We ran r²SCAN+rVV10 on a slab model of the tetragonal HfO2 (112) surface (P42/nmc, free-standing, 8 cation layers) (hkl in the 3.6 × 3.6 × 5.2 Å cell setting, 3 NH3/36 Å² adsorbed on each face) (remark: not checked against measurements; the film left that phase as it relaxed, and what it became depends on the search) and found that its excess in-plane normal force per unit width per face perpendicular to the 5.04 Å cell edge (positive in tension) is -0.63 N/m.